compound & space group & case & functional & remark & result \\
\hline
atomic C overlayer on Si-terminated RhSi(011) in the MnP structure, with axes b < a < c & - & slab cell with a surface area of 1.58 nm² & rev-vdW-DF2 & - & work function (0.6 per nm²) 4.93 eV; mean Bader charge per adsorbate (0.6 per nm²) -1.67 e; work function (2.5 per nm²) 5.15 eV; mean Bader charge per adsorbate (2.5 per nm²) -1.68 e \\
O vacancy with added 2 H near the interface of SiO2 on the polar faces of 4H-SiC & - & in a-SiO$_{2}$ 0.9 Å from interface 1, the Si-face 4H-SiC(0001)/a-SiO$_{2}$ interface & HSE & one site in one model; the passivant doesn't stay bonded at the defect & net spin moment (charge state +3) 1 μB; largest Hirshfeld spin of one atom, on Si (charge state +3) 0.56 μB \\
transition state of the gas-phase oxidative addition Ir(acac)(CO) + CH3CH2I → Ir(C2H5)(acac)I(CO) & - & singlet path; acac: acetylacetonate & ωB97X-D3(BJ) & - & C-I distance (breaking bond) 2.39 Å; C-I Mayer bond order (breaking bond) 0.73; Ir-C distance (forming bond) 2.60 Å; Ir-C Mayer bond order (forming bond) 0.30; Ir-I distance (forming bond) 2.58 Å; Ir-I Mayer bond order (forming bond) 0.69 \\
beta-Ga$_{2}$O$_{3}$ & - & N in an interstitial position (N$_{\mathrm{i}}$), total spin moment of 1 μB in the +4 charge state and 0 μB in the +3 charge state & r²SCAN & the same atoms are lower as another defect; one charge would lose its carrier to a band; from an extrapolated curve; such values missed their lab check & relaxation energy (charge +4, from the geometry of charge +3) 1.45 eV; Huang Rhys factor (charge +4, from the geometry of charge +3) 36 \\
a-HfO$_{2}$ with a surface OH coverage of 6.7 per nm² & - & tetrakis(tert-butoxo)hafnium adsorbed on a full inhibitor layer of butylphosphonic acid (bound by BuPO3H2 + OH* → PC4H10O3* + H2O; 3.3 per nm²), in-plane cell area 1.19 nm², pressure of the gas 10 Pa & transition-state theory on rev-vdW-DF2//r2SCAN+rVV10 & not checked against measurements; crowded by its periodic images; one patch of a glass that a learned potential made; with estimated vibrations & log10 of the equilibrium fractional coverage by the intact molecule, ignoring reactions (250 °C) -9.4 \\
aqueous conversion of [VO(C2H5NO2)(OH)2(H2O)2]⁺ (octahedral, singlet, ligand bound by 1 carboxyl O, protonated at amine N) to [VO2(C2H5NO2)(H2O)2]⁺ (trigonal bipyramidal, singlet, ligand bound by 1 carboxyl O, protonated at amine N) & - & balanced by liquid water; ligand, in any protonation state: glycinate & ωB97M-V/SMD//B3LYP-D4 with 12 explicit outer waters and a learned potential's vibrations & not checked against measurements; unsure by about 10 kJ/mol & standard Gibbs energy change at 25 °C 14.0 kJ/mol \\
amorphous InGaZnO$_{4}$ cooled from the melt at 3 K/ps & - & Ga atom (bonded to 4 O; 2.54 Å from the defect) at interstitial H (charge +1; as a hydroxyl; nearest metals Ga at 2.5 Å, Ga at 2.5 Å, In at 2.7 Å, In at 2.7 Å and In at 3.0 Å) & r²SCAN & such values missed their lab check; a learned potential made the glass & quadrupole coupling C_Q of ⁷¹Ga 21.5 MHz; field-gradient asymmetry η 0.73 \\
the product complex of the gas-phase ligand exchange Al(CH3)2Cl + Si2H6 → AlH(CH3)2 + SiH3SiH2Cl & - & singlet & ωB97X-D3(BJ) & - & entropy at 298 K and 1 bar relative to the separated reactants -156.5 J/(mol K); total Hirshfeld charge on the first reactant's atoms 0.00 e \\
TiSi2 & Fddd & free-standing 1 nm diameter [001] nanowire, with a the shortest axis and c the longest, 48 atoms per repeat, as Ti16Si32, 300 K, current along the wire & RPBE on rescaled r2SCAN geometries & not checked against measurements; partly reconstructed from the ideal cut; functionals differ widely on its moments; the k-mesh may miscount a channel & ballistic conductance (Fermi level shifted by -0.2 eV) 2.29 G₀; ballistic conductance (Fermi level shifted by -0.1 eV) 1.89 G₀; ballistic conductance (Fermi level shifted by +0.1 eV) 2.52 G₀; ballistic conductance (Fermi level shifted by +0.2 eV) 2.19 G₀ \\
the gas-phase dissociative ionization e⁻ + Hf(MeCp)2Me → Hf(MeCp)Me + MeCp⁺ + 2 e⁻ & - & - & r2SCAN-D4//ωB97X-D3(BJ) & not checked against measurements; a ground state's spin is unsure & thermochemical threshold energy at 0 K 12.46 eV \\
indium zinc oxide (amorphous, 2 In per 1 Zn) & - & metal with a share of the trapped electrons at an O vacancy holding one H (charge -1; with two electrons trapped on metals) & HSE06 on r2SCAN geometries & such values missed their lab check, which had only other elements; a learned potential made the glass; most sites may ionize in a larger cell; some sites aren't minima in HSE06; most sites include a lasting rearrangement of the glass; most sites are probably less stable than at charge +1 & size of the quadrupole coupling C_Q of ¹¹⁵In (mean over 4 sites where that is In) 274 MHz; size of the quadrupole coupling C_Q of ¹¹⁵In (lowest of 4 sites where that is In) 188 MHz; size of the quadrupole coupling C_Q of ¹¹⁵In (highest of 4 sites where that is In) 376 MHz; scatter (1σ) of the size of the quadrupole coupling C_Q of ¹¹⁵In (over 4 sites where that is In) 98 MHz \\
heavily N-doped Si$_{3}$Ge (P-4m2) with 6.25% substitution on the Ge sublattice (7.5×10²⁰ cm⁻³) & - & ordered alloy, periodic array of neutral dopants, at the undoped r2SCAN lattice, site symmetry m, no spin-orbit coupling & r²SCAN & not checked against measurements; another form is close in energy, and other methods may prefer it & share of the conduction band edge on N 2.6 %; spin splitting of the conduction band edge (minority minus majority) -0.195 eV \\
the gas-phase dissociation Hf(MeCp)2(OMe)⁺ → Hf(MeCp)2⁺ + OCH3 & - & - & ωB97M-V//ωB97X-D3(BJ) & not checked against measurements & dissociation energy at 0 K 4.93 eV \\
the aqueous cleavage of the Ge-Ge bond of GeH(GeH3)2-GeH3 (a cluster model of germanium) by HF & - & 3 further explicit waters, etchant at 1 mol/L, direct path with no adduct & r2SCAN-D4/SMD//B3LYP-D4 & this method missed its lab check; the change with temperature is unreliable; ωB97M-V's barriers for Ge and SiGe are far above those from measured etch rates & log10 of the Eyring rate per bond in s⁻¹ (80 °C, 1 mol/L of etchant) -12.4 \\
reaction Ru(Cp)* → Ru* + (Cp)* on Al-terminated RuAl(100) & - & - & harmonic transition-state theory on RPBE//rev-vdW-DF2 & no saddle, and the path may rise further & log10 of the forward rate constant in s⁻¹ (200 °C) -1.9; log10 of the forward rate constant in s⁻¹ (300 °C) 0.7; log10 of the forward rate constant in s⁻¹ (400 °C) 2.5; log10 of the backward rate constant in s⁻¹ (300 °C, per site at unit coverages) 12.4 \\
the gas-phase reaction Pb(OiPr)4 → PbH(OiPr)3 + Me2CO & - & - & transition-state theory on PBE0-D3(BJ) & not checked against measurements & log10 of the high-pressure rate constant in s⁻¹ (200 °C) -4.5; log10 of the high-pressure rate constant in s⁻¹ (300 °C) -1.2; log10 of the high-pressure rate constant in s⁻¹ (400 °C) 1.2 \\
cyclo[C(CC)CCHCCHCH](ads) + O(ads) → cyclo[C(CC)CCCCHCH](ads) + OH(ads) on Ru(10-11) & - & - & harmonic transition-state theory on r2SCAN+rVV10//rev-vdW-DF2 & the same calculation in rev-vdW-DF2 missed its lab check on barriers & log10 of the forward rate constant in s⁻¹ (200 °C, per site at unit coverages) -3.8; log10 of the forward rate constant in s⁻¹ (300 °C, per site at unit coverages) -0.8; log10 of the forward rate constant in s⁻¹ (400 °C, per site at unit coverages) 1.2; log10 of the backward rate constant in s⁻¹ (300 °C, per site at unit coverages) 5.8 \\
the reaction Al(CH3)F2* → Al(CH3)F* + F* on Rh(111) & - & - & r2SCAN+rVV10//rev-vdW-DF2 & this method puts whole depositions too far uphill; the slab's lower magnetic state isn't used & reaction energy (each species adsorbed separately) 0.73 eV \\
Si at the Σ3 (112)[1-10] symmetric tilt grain boundary in fcc Ir & - & substituting for Ir, 5.52 solute atoms per nm² & LAK + Landauer transport & the same calculation in r2SCAN missed its lab check on pure metals' clean boundaries; may not be converged & specific resistance added to the clean boundary's 0.22 fΩ m²; specific resistance 0.823 fΩ m²; mean electron reflection probability 61.8 %; Landauer conductance per area 0.7512 ×10¹⁵ S/m² \\
α-cristobalite SiO$_{2}$(101) with 4.9 F atoms per nm² & - & ligand transfer F* + Ga(CH3)3 → CH3* + GaF(CH3)2, which hands CH3 to a top Si atom (originally bonded to 3 O and 1 F), 1.63 nm² slab cell & transition-state theory on RPBE//r2SCAN+rVV10 & r2SCAN+rVV10 missed its lab check on barriers & log10 of the rate of crossing the barrier in s⁻¹ (from the gas at 1 Torr, per free site, 150 °C) -19.1; log10 of the rate of crossing the barrier in s⁻¹ (from the gas at 1 Torr, per free site, 250 °C) -15.6; log10 of the rate of crossing the barrier in s⁻¹ (from the gas at 1 Torr, per free site, 350 °C) -13.1 \\
InH$_{2}$ + Br⁺ + 2e⁻ channel in the electron ionization of gas-phase InH$_{2}$Br & - & - & ωB97M-V//ωB97X-D3(BJ) & not checked against measurements & thermochemical threshold energy at 0 K 15.33 eV \\
Pca2₁ HfO$_{2}$ with 6.25% Y on cation sites, compensated by vacancies on 1.56% of O sites & - & (111) film, ε$_{xx}$ = ε$_{yy}$ = -2%, single SQS cell (Hf$_{30}$Y$_{2}$O$_{63}$) & r²SCAN & not checked against measurements & mean static permittivity (at fixed strain) 20.6; static permittivity normal to the film (at fixed strain) 21.8; mean optical permittivity 4.65; static permittivity along the long axis a (at fixed strain) 18.2; static permittivity along b (at fixed strain) 21.8; static permittivity along the polar axis c (at fixed strain) 21.9 \\
free pair of neutral cesium and iridium atoms & - & lowest state found, classical two-body scattering using the repulsive portion of V(R), COM collision energy & scalar-relativistic CCSD(T) & not checked against measurements; less sure, as one determinant describes the pair poorly & momentum-transfer cross section (at 1000 eV) 2.26 Å²; momentum-transfer cross section (at 3000 eV) 1.27 Å² \\
bare monoclinic HfO2(-111) & - & reaction Hf* + 4 CH3COOH(g) → Hf vacancy holding 4 H + Hf(CH3COO)4(g) at a top Hf atom (originally bonded to 6 O), 1.31 nm² cell & r2SCAN+rVV10 & this method missed its lab check on which materials etch; the last uptake includes an O atom's return to its site & overall reaction energy per atom removed -2.25 eV \\
amorphous In-Ga-Zn oxide (In:Ga:Zn = 2:2:1) & - & Ga atom (bonded to 5 O at 1.93 to 1.96 Å), defect-free, quenched sample 8 & r2SCAN with semicore states & such values missed their lab check; a learned potential made the glass & quadrupole coupling C_Q of ⁷¹Ga 22.8 MHz \\
4H-SiC & - & carbon divacancy (VC–VC), 4H polytype, charge -1, spin 1/2, on the quasi-cubic site of C and the quasi-cubic site of C, about C1 symmetry, nucleus: Si with 3 C at 1.88 to 1.89 Å, with the most spin & PBEsol on HSE06 geometries & - & net spin on the atom (in its Voronoi cell) 0.305 electrons \\
aqueous scission of the silicon–nitrogen bond in Si(CH$_{3}$)$_{3}$-NHSiH$_{3}$ (a molecular model for SiCN) by HF in the presence of H$_{3}$O⁺ & - & microsolvated by 3 additional H2O, c(preassociated etchant) = 1 mol/L, direct path without an adduct & PBE0-D3(BJ)/SMD//B3LYP-D4 & this method missed its lab check; the change with temperature is unreliable; ωB97M-V's Si-N barriers are far below those from measured etch rates & log10 of the Eyring rate per bond in s⁻¹ (80 °C, 1 mol/L of preassociated etchant) 7.4 \\
reactant complex of the gas-phase ligand exchange ScCp3 + Al(CH3)3 → Sc(CH3)Cp2 + Al(CH3)2Cp & - & spin multiplicity 1 & ωB97X-D3(BJ) & - & Sc-C distance (bond that the reaction breaks) 2.54 Å; Sc-C Mayer bond order (bond that the reaction breaks) 1.44; Al-C distance (bond that the reaction breaks) 1.96 Å; Al-C Mayer bond order (bond that the reaction breaks) 1.06; Sc-C distance (bond that the reaction forms) 5.57 Å; Sc-C Mayer bond order (bond that the reaction forms) 0.00 \\
GaN & - & As–vacancy complex (AsN–VGa), charge -2, spin 1/2, about Cs symmetry, nucleus: Ga with 3 N at 1.95 to 1.97 Å and 1 As at 2.36 Å, 2.36 Å from the atom with the most spin, mean of 2 alike & DD-PBE0 on HSE06 geometries & the isotropic part lacks core polarization & isotropic ⁶⁹Ga hyperfine coupling a 85.8 MHz; axial ⁶⁹Ga hyperfine coupling b (A∥ = a + 2b) 11.9 MHz \\
a-InGaZnO (In:Ga:Zn = 4:1:1) & - & In atom (bonded to 6 O; 2.68 Å from the defect) at an O vacancy holding two H (charge +2; as one H on metal and a hydroxyl; the missing O was bonded to 4 In; nearest metals In at 2.1 Å, In at 2.2 Å, In at 2.3 Å, In at 2.7 Å and In at 3.6 Å) & r²SCAN & not checked against measurements; a learned potential made the glass; includes a lasting rearrangement of the glass; without the cell's charged background, about 0.2 eV higher per unit of positive charge; with the core hole its sign may differ & initial-state In 1s binding-energy shift (relative to its element's mean in the defect-free film) 0.16 eV; initial-state In 1s binding-energy shift (relative to the same atom without the defect) 0.23 eV \\
first transition structure for scission of the Ga-O bond of Ga(OH)$_{2}$(H$_{2}$O)-OGa(OH)$_{2}$(H$_{2}$O), a molecular model of Ga$_{2}$O$_{3}$, by the F⁻ ion in water & - & 3 further explicit waters, etchant at 1 mol/L, a path on which the metal first binds the new group; at this point: Ga-F forms & ωB97M-V/SMD//B3LYP-D4 & - & Ga-O Wiberg bond order (bond to the leaving group) 0.51; intrinsic atomic orbital charge on the central Ga 1.35 e; intrinsic atomic orbital charge on the leaving O -0.83 e; Ga-F Wiberg bond order (forming bond) 0.15 \\
gallium zinc oxide (amorphous, 2 Ga per 1 Zn) & - & Ga atom (bonded to 5 O; 3.71 Å from the defect) at interstitial H (charge -1; as H on metal; nearest metals Ga at 1.6 Å, Zn at 1.8 Å, Ga at 2.9 Å, Ga at 3.2 Å and Zn at 3.2 Å) & LAK on r2SCAN geometries & such values missed their lab check; a learned potential made the glass; usually not the lowest form at this charge; includes a lasting rearrangement of the glass & quadrupole coupling C_Q of ⁷¹Ga -13.6 MHz \\